{"formula": "monoclinic HfO2", "sg": "P21/c", "case": "Sc on Hf's site next to Si on Hf's site, charge 0, spin 1/2, about C1 symmetry, nucleus: Hf with 7 O at 2.03 to 2.25 Å, 2.21 Å from the atom with the most spin", "xc": "PBEsol on HSE06 geometries", "remark": "a lower, rearranged state exists; the isotropic part lacks core polarization", "¹⁷⁷Hf isotropic hyperfine parameter a_iso [MHz]": -15.9, "¹⁷⁷Hf anisotropic hyperfine parameter b (A∥ = a + 2b) [MHz]": -0.51}